Simulation summary

ωB97M-V/SMD//B3LYP-D4 gives the second intermediate in the aqueous cleavage of the Si-Si bond of SiH2(OH)-SiH3 (a cluster model of silicon) by HF2⁻ (3 further explicit waters, etchant at 1 mol/L, associative path; at this point: with the bond broken and a new group on the center) an IAO atomic charge at the Si centre of 1.45 e, an IAO charge q(Si) of the leaving atom of -0.27 e and a Wiberg bond index (WBI) for the new Si-F bond of 0.60.
r²SCAN predicts that an O atom (bonded to 2 Ga and 1 Zn; 3.68 Å from the defect) at interstitial H (charge +1; as a hydroxyl; nearest metals Ga at 2.4 Å, Ga at 2.5 Å, In at 2.7 Å, Ga at 2.8 Å and In at 3.5 Å) in low-density non-crystalline InGaZnO$_{4}$ (mass density 5.53 g/cm³) (remark: such values missed their lab check; a learned potential made the glass) has a ¹⁷O quadrupolar coupling constant C_Q of 4.93 MHz and an asymmetry parameter η of the electric field gradient tensor of 0.87.
LDA gives rutile-phase TiO$_{2}$ containing 2 Sc in place of Ti and 1 vacant O site per 8 formula units (lowest arrangement found, (110) film clamped to the lattice of IrO2, space group Imm2) (remark: not checked against measurements; for one orientation of the dopants) a calculated E$_{gap}$ of 2.40 eV.
r2SCAN+rVV10//rev-vdW-DF2 predicts that solid C2H8OSi (SMILES COC[SiH3]) (molecular crystal, space group Pna21, 8 formula units per primitive cell) (remark: the same calculation in rev-vdW-DF2 missed its lab check on differences between like compounds) has a sublimation energy at 0 K without ZPE of 49.8 kJ mol⁻¹ and a sublimation enthalpy at 298 K from the static energy with a −2RT correction of 44.9 kJ mol⁻¹.
GGA-PBEsol predicts that the bcc-Mo(110)/B1-ZrN(001)/bcc-Mo(110) trilayer with 4 atomic layers of ZrN (lowest layer named first, shared in-plane supercell holding 6:4:6 surface cells, peak strain 2%, angle between close-packed rows across the lower interface 11°, across the upper 11°) (remark: the same calculation in r2SCAN missed its lab check; an idealized interface) has a W$_{ad}$ between the ZrN and the upper Mo of 2.52 J m⁻².
harmonic transition-state theory on r2SCAN+rVV10//rev-vdW-DF2 gives CH$_{3}$C* → CH$_{2}$C* + H* on Si-terminated TiSi(210) (b < c < a) (remark: the same calculation in rev-vdW-DF2 missed its lab check on barriers) a log10 of the forward rate coefficient in s⁻¹ at 200 °C of 7.1, a log10 of the forward rate coefficient in s⁻¹ at 300 °C of 8.1, a log10 of the forward rate coefficient in s⁻¹ at 400 °C of 8.9 and a log10(k$_{rev}$/s⁻¹) at 300 °C, per site at unit coverages of 10.5.
r2SCAN+rVV10 gives polar orthorhombic (Pca21) ZrO$_{2}$ with Y on 3.12% of the cation sites and V on 3.12% of the cation sites (zero stress, one Zr$_{30}$YVO$_{64}$ special quasirandom structure (SQS)) (remark: not checked against measurements) an ε$_{∞}$ (mean) of 5.12.
HISS predicts that nitrogen vacancy near the Si$_{3}$N$_{4}$/Si(001) interface (2.1 Å into the amorphous Si3N4 from interface 1, total charge +1, reaction: among the atoms of the N vacancy + H2, a step that breaks Si-Si and H-H and forms Si-H and Si-H) (remark: one path at one site in one model; a more direct path may be much lower; not checked against measurements) has an activation barrier in the forward direction of 1.15 eV and an E$_{TS}$ − E$_{FS}$ of 2.63 eV.
RPBE//r2SCAN+rVV10 predicts that the etch step (*Si)SiH3 + H(g) → *Si• + SiH4(g) (H• breaking the last Si-Si back bond) on Si(111):H (1 H per top Si) (periodic slab with a lateral area of 1.15 nm²) (remark: r2SCAN+rVV10 missed its lab check on barriers; no saddle was found; semilocal DFT tends to lower or remove radicals' barriers) has a max(E$_{later}$ − E$_{earlier}$) over all pairs of states on the reaction pathway, desorption included of 0.00 eV.
ωB97M-V//r2SCAN+rVV10 gives the reaction Hf(CO)* + CO(g) → Hf(CO)2* at a top Hf atom (originally bonded to 6 F) on amorphous HfF4 (1.39 nm² cell) (remark: not checked against measurements; a state may be metastable; one site of one small amorphous model) a ligand-uptake reaction energy of -0.05 eV.
LAK on r2SCAN geometries gives a Ga atom (bonded to 4 O; 3.76 Å from the defect) at an O vacancy (charge 0; the missing O was bonded to 2 Ga and 1 Zn; nearest metals Ga at 1.4 Å, Zn at 1.8 Å, Ga at 2.1 Å, Ga at 3.3 Å and Zn at 3.3 Å) in non-crystalline Ga-Zn oxide of metal composition Ga:Zn = 1:1 (remark: such values missed their lab check; a learned potential made the glass) a nuclear quadrupole coupling constant C_Q of ⁷¹Ga of 14.2 MHz.
ωB97M-V//ωB97X-D3(BJ) gives the gas-phase dissociation InMe2(iBu)⁺ → InMe(iBu) + CH3⁺ (remark: not checked against measurements) an energy of dissociation at 0 K of 4.91 eV.
ωB97M-V//ωB97X-D3(BJ) predicts that the polar dissociation of an isolated GeCl$_{2}$(OH)$_{2}$ molecule to GeCl(OH)$_{2}$⁺ and Cl⁻ by electron impact (remark: not checked against measurements) has a thermochemical threshold E$_{th}$(0 K) of 8.36 eV.
DD-PBE0 on HSE06 geometries gives manganese on the indium site (MnIn) in bixbyite In$_{2}$O$_{3}$ [Ia$\bar{3}$, No. 206] (charge 0, spin 2, on the In site with 6 O at a mean 2.19 Å, about C2 symmetry, nucleus: In with 6 O at 2.13 to 2.28 Å, 3.77 Å from the atom with the most spin, mean of 2 alike) (remark: the isotropic part lacks core polarization) an isotropic part of the ¹¹⁵In hyperfine interaction of 10.1 MHz and an axial component of the ¹¹⁵In hyperfine tensor, (A∥ − a$_{iso}$)/2 of 0.61 MHz.
HSE06 predicts that Cu$_{2}$YLiP$_{2}$ [P$\bar{3}$m1, No. 164] (structure optimized with r2SCAN) (remark: its Fermi surface is small, so slight doping could change this greatly) has a ballistic-limit conductance per cross-sectional area, current crossing the (0001) plane of 0.0501 ×10¹⁵ S/m², a ballistic-limit conductance per cross-sectional area, current crossing the (10$\bar{1}$0) plane of 0.0487 ×10¹⁵ S/m², a ballistic-limit conductance per cross-sectional area, current crossing the (11$\bar{2}$0) plane of 0.0482 ×10¹⁵ S/m² and a ballistic-limit conductance per cross-sectional area, current crossing the (10$\bar{1}$1) plane of 0.0483 ×10¹⁵ S/m².
rev-vdW-DF2 gives the elementary step SiF$_{2}$I* + * → SiF$_{2}$* + I* on Mo$_{3}$Si(110) with Si termination a TS Si···I distance (bond cleavage) of 3.94 Å, a ν‡ (magnitude of the imaginary frequency, fixed slab) of 23 cm-1, a total net Bader charge of the adsorbed species in the TS geometry of -0.43 e and a ZPE correction to E$_{a}$,fwd of -0.01 eV.
PBEsol on r2SCAN geometries predicts that a primary O recoil in Al$_{2}$O$_{3}$ (corundum structure, PKA coordinated by 4 Al, 190-atom supercell at 0 K, recoil direction [-0.2 -0.8 1 -0.17], 61° from the direction to a bonded neighbor, impact parameter 0.9 Å with the Al atom 3.1 Å ahead, single trajectory, PKA energy 24.8 eV) (remark: not checked against measurements) has a stored defect energy after relaxation of 10.56 eV.
ωB97X-D3(BJ) predicts that the transition state for the gas-phase reaction of Si(OCH$_{3}$)$_{3}$(CH$_{2}$CH$_{2}$CH$_{3}$) with Si(NH$_{2}$)$_{4}$ to give Si(NH$_{2}$)$_{3}$(NHSi(OCH$_{3}$)$_{2}$(CH$_{2}$CH$_{2}$CH$_{3}$)) and CH$_{3}$OH (singlet path; second reactant: a molecular model of an amino group; surface modeled: silicon nitride) has an imaginary frequency magnitude of 1127 cm-1 and an overall charge on the first reactant's atoms by Hirshfeld (stockholder) partitioning of -0.14 e.
GGA-PBEsol gives off-center H on the Si site in TiSi$_{2}$ [Cmcm, No. 63] (Si 4c site with nearest-neighbor Si at 2.38 Å) (remark: not checked against measurements) a formation energy above that of the most favorable H site, at the Ti-rich extreme where the formation energy of a native defect falls to zero of 0.00 eV, a formation energy above that of the most favorable H site, at the Si-rich extreme where the formation energy of a native defect falls to zero of 0.78 eV and a relative formation energy of H (most stable site = 0) at chemical potentials midway between the two limits of 0.00 eV.
ωB97M-V//ωB97X-D3(BJ) gives the gas-phase dissociative electron attachment e⁻ + NEtMe2 → (CH3)2NCHCH3 + H⁻ (parent molecule: ethyldimethylamine) (remark: not checked against measurements) a thermochemical threshold E$_{th}$(0 K) of 3.08 eV.
r²SCAN predicts that the intrinsic stacking fault on (111) in BN [F-43m] (with 2×10²⁰ free holes per cm³) has a normal displacement across the fault (positive for expansion) of 0.038 Å.
HSE06-D3//r2SCAN+rVV10 predicts that InCl$_{3}$ adsorbate on a clean TiO$_{2}$(101) substrate (anatase phase) (associative (non-dissociative) adsorption at 0.86 nm⁻²) (remark: not checked against measurements; counts from the monomer, though the vapour can be largely dimers) has an E$_{ad}$ (negative values indicate attraction to the surface) of -2.38 eV.
rev-vdW-DF2 predicts that XeF$_{2}$(ads) on clean Co(0001) (coverage 1.19 per nm², reacted: split into Xe (unbound) and 2 × F (on Co), 2 Xe-F bonds opened) (remark: the same calculation in r2SCAN+rVV10 missed its lab check) has a reactive adsorption energy relative to the gas-phase molecule (negative = exothermic) of -5.06 eV.
ωB97X-D3(BJ) gives the gas-phase insertion NiCl2 + SiH2 → Ni(SiH2Cl)Cl (remark: a species has a lower, rearranged form; the bond is only partly broken in the product) a Ni–Cl distance in the product (broken bond) of 2.25 Å, a Mayer bond order (MBO) of the cleaved Ni–Cl bond in the product of 0.46, a r_Ni–Si (new bond, product geometry) of 2.08 Å, a Mayer bond order of the new Ni-Si bond in the product of 1.04, a r_Si–Cl (new bond, product geometry) of 2.15 Å and a Mayer bond order of the new Si-Cl bond in the product of 0.86.
ωB97M-V//ωB97X-D3(BJ) gives formation of the Nb(OH)₃⁻ product ion from gas-phase Nb(OH)₄⁻ by OH loss (remark: not checked against measurements) an energy of dissociation at 0 K of 4.58 eV.
GGA-PBEsol predicts that interstitial zirconium (Zr$_{\mathrm{i}}$) in AlZr$_{3}$ [Pm$\bar{3}$m, No. 221] (remark: the same calculation in r2SCAN missed its lab check on diffusion in compounds; its lowest form is Zr on Al's site plus Al interstitial) has a migration energy barrier of 0.50 eV, an activation energy for diffusion (formation + migration), stoichiometric crystal at 300 °C of 4.89 eV and a diffusion barrier with the lowest metastable state along the pathway as the energy zero of 0.43 eV.
r2SCAN+rVV10 gives wurtzite AlN co-doped with Ca (16.7% of cation sites) and Hf (16.7% of cation sites) ((0001) film, 0% biaxial strain, one Al$_{32}$Ca$_{8}$Hf$_{8}$N$_{48}$ SQS) a mean in-plane Born effective charge of N (plane normal to c) of -2.70 e and an average Born effective charge of N, ∥ c of -2.83 e.
PBEsol (partly with r2SCAN force constants) + T-matrix and Boltzmann transport gives F on As's site in cubic BAs [F-43m] (neutral, F relaxed off the site) (remark: the same calculation in r2SCAN missed its lab check; from a small supercell, whose images affect the defect strongly) a concentration of defects at which the phonon thermal conductivity at 300 K falls by 10% of 3.4e+17 per cm³ and a concentration of defects at which the phonon thermal conductivity at 300 K falls by 50% of 3.4e+18 per cm³.
r²SCAN predicts that interstitial oxygen (O$_{\mathrm{i}}$) in monoclinic HfO$_{2}$ [P2$_{1}$/c, No. 14] (defect charge of +2) (remark: such values missed their lab check) has an initial-state O 1s BE shift vs. pristine bulk (one atom, 2.8 Å from defect center) of 0.44 eV, an initial-state O 1s ΔBE referenced to the defect-free host (1 atom, distance to defect center 3.0 Å, algebraic minimum over 2 nonequivalent sites at that distance) of 0.51 eV, an initial-state ΔE$_{B}$(O 1s) w.r.t. perfect crystal (one atom at r = 3.0 Å from defect center, higher-valued of 2 site types at this r) of 0.66 eV, an initial-state O 1s ΔBE referenced to the defect-free host (1 atom, distance to defect center 3.2 Å, algebraic minimum over 2 nonequivalent sites at that distance) of 0.40 eV, an initial-state ΔE$_{B}$(O 1s) w.r.t. perfect crystal (one atom at r = 3.2 Å from defect center, higher-valued of 2 site types at this r) of 0.50 eV and an initial-state O 1s BE shift vs. pristine bulk (one atom, 3.9 Å from defect center) of 0.67 eV.
rev-vdW-DF2//r2SCAN+rVV10 gives H$_{2}$S on the bare 4H-SiC(11$\bar{2}$0) surface (coverage 0.93 per nm², reacted: split into SH (on Si) and H (on C), 1 S-H bond opened) (remark: the same calculation in r2SCAN+rVV10 missed its lab check; other products may be lower) a reactive adsorption energy relative to the gas-phase molecule (negative = exothermic) of -2.94 eV.
r²SCAN gives polar orthorhombic (Pca21) HfO$_{2}$ with Al on 12.5% of the cation sites and compensating vacancies on 3.12% of the O sites (σ = 0, Hf$_{28}$Al$_{4}$O$_{62}$ SQS (one configuration), monodomain, direction 1 = longest axis, direction 3 = +P defined from the fluorite structure) (remark: not checked against measurements; a more distorted form of the stress-free polar phase is lower) an e33 piezoelectric coefficient of -2.43 C m⁻², an e31 piezoelectric coefficient of -2.36 C m⁻², an e32 piezoelectric coefficient of -1.32 C m⁻², an e15 piezoelectric coefficient of -0.08 C m⁻² and an e24 piezoelectric coefficient of 0.47 C m⁻².
ωB97X-D3(BJ) gives an intermediate of the gas-phase ligand exchange TaF5 + Al(CH3)2Cl → TaClF4 + Al(CH3)2F (singlet, with both the old and the new bonds) an Al–F separation for the bond created by the reaction of 1.84 Å and an aluminum-fluorine bond order from Mayer analysis for the bond that the reaction forms of 0.53.